| Compound | Symmetry | Case | Theory | Remark | Result |
|---|---|---|---|---|---|
| In7P2As2Sb3 | I-4m2 | neutral Sb vacancy (site 2 of 2), 28-atom cell | optB88-vdW | - | theoretical occupied-unoccupied gap 0.000 eV |
| orthorhombic TiTaNi2Al2Si2 | Pmm2 | - | SCAN+rVV10 | doubtful: the cell and its end members may not have kept one structure | excess enthalpy over a mechanical mixture of Pmm2 TiTaNi2Al4 and Pmm2 TiTaNi2Si4 34.39 meV/atom |